Computed values

r²SCAN run on non-crystalline InGaZnO4 formed by cooling at 3 kelvin per picosecond, O atom (bonded to 2 In, 1 Ga and 1 Zn; 3.13 Å from the defect) at an O vacancy (charge +2; the missing O was bonded to 2 Ga and 2 Zn; nearest metals Ga at 2.1 Å, Zn at 2.2 Å, Zn at 2.3 Å, Ga at 2.3 Å and In at 3.4 Å) (remark: not checked against measurements; a learned potential made the glass; without the cell's charged background, about 0.2 eV higher per unit of positive charge; with the core hole its sign may differ) finished: initial-state chemical shift of the O 1s binding energy from its mean in the defect-free film = 0.77 eV, ΔEB(O 1s, initial state) with respect to the same site in the defect-free cell = 0.46 eV